LiNbO$_2$ (space group P6$_3$/mmc), W$_{Li}$, substitution level 1/8 by r²SCAN -> lattice parameter along the a axis 2.929 Å, mean dopant–neighbour distance over the 6 closest atoms 2.169 Å, atomic volume change ΔΩ/Ω$_0$ 1.404 %
Y$_4$BSe$_2$S (space group Cmmm) by HSE06 -> formation energy from the elements -1.69 eV/atom
MgLaCu$_2$ (10$\bar{1}$0) (space group P6$_3$/mmc), 7.9 Å slab by PBEsol -> surface energy 1.27 J/m2
La$_2$Pd$_3$IrSn$_4$ (space group C222), Zn$_{Pd}$ (4-fold site), substitution level 1/9 by r2SCAN+rVV10 (remark: doubtful: it includes the strain energy of another functional's geometry) -> substitution energy 0.93 eV
Rb3Mn2Br7 (space group I4/mmm), (001) surface, 13.6 Å film by PET-OMat-S (machine-learned potential) (remark: not the ground state) -> surface energy 0.06 J/m2
Sc2IrBiO8 (space group Cmmm), neutral Ir-on-Sc antisite, 24-atom cell, from the pure elements by PBEsol (remark: not the ground state; doubtful) -> E$_{form}$ 6.92 eV
Sc$_6$RhTe$_2$ (space group P31m), neutral Sc$_{Te}$, 27 atoms per supercell, pure elements as reference by HSE06 (remark: doubtful: it includes the strain energy of another functional's geometry) -> E$_{form}$ 3.42 eV
Bi$_3$InTe$_6$ (space group Cm), Ge$_{Bi}$ (site 3 of 3), substitution level 1/9 by rVV10 -> substitution energy 0.65 eV
La$_3$LuCr$_4$C$_2$Si$_4$ (space group Amm2) by r2SCAN+rVV10 -> calculated electronic band gap 0.00 eV
Ge$_5$Si$_2$C (space group Cmm2), As$_{C}$, substitution level 1/4 by PBEsol -> substitution energy -1.95 eV
Sc$_5$Bi (space group Cmmm) by MACE-MPA-0 (machine-learned potential) -> bulk modulus K 55 GPa
BaMgAu2, (11-20) film, about 14 Å thick (on the ordered crystal's own axes), with Cu for the outermost Au by HSE12 -> D(E) averaged from about 0.2 eV below to about 0.2 eV above E$_F$ 0.427 states/eV per atom
ordered Mg$_{0.4}$Cd$_{0.6}$S (11$\bar{2}$0) (space group R$\bar{3}$m), 5.6 Å slab by r²SCAN -> average distance from each atom to its closest neighbor 2.594 Å, film thickness (nucleus to nucleus) 3.816 Å, separation of the closest pair of atoms 2.457 Å
BeHg3S4 (space group P-43m) by PET-OMAD-S (machine-learned potential) -> volume per atom 21.9 Å^3/atom
ordered In$_{0.5}$Ga$_{0.5}$S (space group I4/mcm), neutral S$_{i}$, supercell size: 32 atoms by r2SCAN-L -> D(E) averaged from about 0.4 eV below to about 0.4 eV above E$_F$ 0.107 states/eV per atom
Ca$_2$AuGa (space group Amm2) by OFR2 -> D(E) averaged from about 0.2 eV below to about 0.2 eV above E$_F$ 0.804 states/eV per atom, average v$_F$ 4.265 10⁵ m/s
LaFe$_2$Si (space group R$\bar{3}$m) by r2SCAN+rVV10 -> D(E) averaged from about 0.2 eV below to about 0.2 eV above E$_F$ 0.723 states/eV per atom, average v$_F$ 3.645 10⁵ m/s, spin polarisation near the Fermi level -12.01 %, max. atomic spin moment m$_s$ 2.154 μB
ZnSiO$_3$ (space group Ibam), Cu$_{Si}$, substitution level 1/8 by r²SCAN (remark: doubtful: it includes the strain energy of another functional's geometry) -> substitution energy 10.13 eV
Pt$_3$S$_4$Te$_2$ (010) (space group C2/m), 11.3 Å slab by PBEsol -> electron work function 5.49 eV
Ca$_4$RhAg$_3$ (10$\bar{1}$0) (space group R$\bar{3}$m), 7.3 Å slab by LDA (remark: doubtful: it includes the strain energy of another functional's geometry) -> surface energy 1.07 J/m2
MoInO$_4$ (space group P2$_1$/c) by BLYP (remark: doubtful: it includes the strain energy of another functional's geometry) -> formation energy from the elements -1.79 eV/atom
Ag$_3$Al (space group P4/mmm), neutral V$_{Ag}$ (site 3 of 4), 32-site supercell, μ_Al at the Al-rich limit by r²SCAN -> E$_{form}$ 0.63 eV
Y$_6$GeP$_2$Se$_3$ (space group P$\bar{1}$), neutral V$_{Se}$ (site 2 of 2), supercell size: 36 atoms by r²SCAN -> average nearest-neighbor outward relaxation at the defect site 0.006 Å, largest displacement of a host atom 0.035 Å
Cu2AgNi3O6 (space group C2/m) by EV93 -> total magnetic moment per atom 0.25 μB per atom